With PBEsol on HSE06 geometries, we obtain for the Ga(Zr)–Ta(Zr) complex in m-ZrO2 (charge -1, spin 1/2, about C1 symmetry, nucleus: Ga with 6 O at 1.92 to 2.23 Å, part of the defect, 3.71 Å from the atom with the most spin) a nuclear quadrupole coupling constant (NQCC) of gallium-69 of 10.2 MHz and a Voronoi spin population of the atom of 0.003 electrons. With PBEsol on HSE06 geometries, we obtain for the B(Ga)–Fe(Ga) complex in GaN (charge -1, spin 2, about C1 symmetry, nucleus: Ga with 4 N at 1.91 to 2.00 Å, 3.09 Å from the atom with the most spin) a nuclear quadrupole coupling constant (NQCC) of gallium-69 of -15.3 MHz and a Voronoi spin population of the atom of 0.007 electrons.